Simulation summary

La3PI3 in I4132, No. 214
functional: r2SCAN+rVV10
ε1 at 633 nm: 1.2
imaginary permittivity ε″ at 633 nm: 2.7

InZrTe2 (indium zirconium telluride) in R3m, No. 160
functional: r2SCAN+rVV10
ε1 at 633 nm: 4.2
imaginary permittivity ε″ at 633 nm: 8.2

intermetallic ScMg2Pt in Cmcm, No. 63
functional: r²SCAN
ε1 at 633 nm: -7.6
imaginary permittivity ε″ at 633 nm: 16

Nb5S4 (niobium sulfide) in I4/m, No. 87
functional: r²SCAN
ε1 at 633 nm: 1.0
imaginary permittivity ε″ at 633 nm: 22

RbZn2F6 (rubidium zinc fluoride) in P-31m, No. 162
functional: r²SCAN
ε1 at 633 nm: 2.0
imaginary permittivity ε″ at 633 nm: 1.4

Ag3Au4Al2 in C2/m
functional: r²SCAN
ε1 at 633 nm: -18
imaginary permittivity ε″ at 633 nm: 13

PtLaGeO in P4/nmm, No. 129
functional: r²SCAN
ε1 at 633 nm: 7.7
imaginary permittivity ε″ at 633 nm: 4.8

RhInBi in F-43m
functional: r²SCAN
ε1 at 633 nm: 0.62
imaginary permittivity ε″ at 633 nm: 24

La2Pt6GaSi (lanthanum platinum gallium silicide) in Pmmn, No. 59
functional: r²SCAN
ε1 at 633 nm: -1.2
imaginary permittivity ε″ at 633 nm: 19

intermetallic Mg2Pd3In3 in P63/mcm, No. 193
functional: r²SCAN
ε1 at 633 nm: -20
imaginary permittivity ε″ at 633 nm: 28

intermetallic SrAuGa6 in P4/mmm, No. 123
functional: r²SCAN
ε1 at 633 nm: -2.3
imaginary permittivity ε″ at 633 nm: 19

WTi4C4N in R-3m, No. 166
functional: r²SCAN
ε1 at 633 nm: 2.6
imaginary permittivity ε″ at 633 nm: 8.8

intermetallic Ca2PdGa3 in Fmmm, No. 69
functional: r²SCAN
ε1 at 633 nm: -5.6
imaginary permittivity ε″ at 633 nm: 12

PdTe (palladium telluride) in Imm2, No. 44
functional: r²SCAN
ε1 at 633 nm: -14
imaginary permittivity ε″ at 633 nm: 14

Cu3Ag in C2/m
functional: r²SCAN
ε1 at 633 nm: -11
imaginary permittivity ε″ at 633 nm: 6.2

Sr2Pd3PtGe4 (strontium palladium platinum germanide) in P-4m2, No. 115
functional: r²SCAN
ε1 at 633 nm: -11
imaginary permittivity ε″ at 633 nm: 11

ZrRu3B in Pm-3m
functional: r²SCAN
ε1 at 633 nm: 17
imaginary permittivity ε″ at 633 nm: 13

Ta6RuGa in Pm-3
functional: r²SCAN
ε1 at 633 nm: -11
imaginary permittivity ε″ at 633 nm: 41

Pt2Te3 (platinum telluride) in R-3m, No. 166
functional: r2SCAN+rVV10
ε1 at 633 nm: -9.2
imaginary permittivity ε″ at 633 nm: 30

YMg3Pd2 in Immm
functional: r²SCAN
ε1 at 633 nm: -11
imaginary permittivity ε″ at 633 nm: 14

Sn3As4 (tin arsenide) in C2/m, No. 12
functional: r2SCAN+rVV10
ε1 at 633 nm: 0.40
imaginary permittivity ε″ at 633 nm: 23

intermetallic Ba2Au4SnBi3 in P-4m2, No. 115
functional: r2SCAN+rVV10
ε1 at 633 nm: -1.5
imaginary permittivity ε″ at 633 nm: 19

intermetallic Sc6InGa5 in Immm, No. 71
functional: r²SCAN
ε1 at 633 nm: -1.3
imaginary permittivity ε″ at 633 nm: 26

intermetallic Mn3Ga in P4mm, No. 99
functional: r²SCAN
ε1 at 633 nm: -1.5
imaginary permittivity ε″ at 633 nm: 21